DFT results

We ran hybrid DFT (HSE06) on BaSiO3 in P212121 and found that its calculated smallest direct gap is 6.497 eV.